Computed values

crystal; system; functional; remark; work function change upon coating (vacuum level shift, no band bending) [eV]
bare GaN(10-10); ordered monolayer of the phosphonic acid C6H6F9O3P (R-PO(OH)2 → RPO3H* + H*, R = 1H,1H,2H,2H-perfluorohexyl, H* on a surface anion), 2.03 molecules per nm², 1 per cell; rev-vdW-DF2; "this kind of calculation missed its lab check; such changes were mostly too negative; protons moved, so the layer isn't quite the equation's product"; 1.08
clean rutile TiO2(110) slab; ordered monolayer of the carboxylic acid C8H8O2 (R-COOH → RCOO* + H*, R = benzyl, H* on a surface anion), surface density 2.61 molecules per nm², 1 in each cell; optB88-vdW on rev-vdW-DF2 geometries; "this kind of calculation missed its lab check; sensitive to the slab's thickness; such changes were mostly too negative"; -1.76